DFT results

Formula & Symmetry & Case & Method & Remark & Result \\
\hline
CoSe & P63/mmc, no. 194 & at 2 GPa & DFT (PBE) & - & DOS near E_F (about ±0.2 eV) 0.976 states/eV per atom; mean magnitude of the group velocity on the Fermi surface 3.097 10⁵ m/s \\
AgF & Fm-3m & on the lattice of NaF & r²SCAN+D4 & doubtful & DOS near E_F (about ±0.2 eV) 0.158 states/eV per atom \\
MgSnO2 & R-3m & on the lattice of MgZnO2 & DFT (PBEsol) & - & mean nearest-neighbour distance 2.048 Å; ⟨d⟩ from the Sn site to its 6 NNs 2.311 Å \\
Sn2CGe & R3m & - & PW91 & doubtful: it includes the strain energy of another functional's geometry & ΔE_f 0.64 eV atom⁻¹ \\